Calculated properties

r2SCAN+rVV10 run on trigonal Rb₃Ca₂MgCl₉ [#164] finished: formation energy from the elements = -2.52 eV per atom
r²SCAN run on Ca2Pd4Ge3 [Cmce] finished: formation energy from the elements = -0.71 eV per atom
r²SCAN run on monoclinic La₂NiGa [#11] finished: formation energy from the elements = -0.47 eV per atom
r²SCAN run on Pd3Te2 [Ibam] finished: formation energy from the elements = -0.34 eV per atom
r²SCAN run on tetragonal TiMn₂Pt₉ [#123] finished: formation energy from the elements = -0.66 eV per atom
r²SCAN run on monoclinic NaTiVO₅ [#15] finished: formation energy from the elements = -2.81 eV per atom
r²SCAN run on tetragonal SrRuO₄ [#141] finished: formation energy from the elements = -1.78 eV per atom
r²SCAN run on monoclinic Zr₂Mn₇ [#8] finished: formation energy from the elements = -0.04 eV per atom
r²SCAN run on orthorhombic Y₇RuS₅ [#36] finished: formation energy from the elements = -1.82 eV per atom
r²SCAN run on tetragonal LaEu₄O₅ [#139] finished: formation energy from the elements = -3.03 eV per atom
r²SCAN run on monoclinic Na₂Ba₆Si₄O₁₅ [#14] finished: formation energy from the elements = -3.11 eV per atom
r²SCAN run on tetragonal Nb₂NiPd [#123] finished: formation energy from the elements = -0.22 eV per atom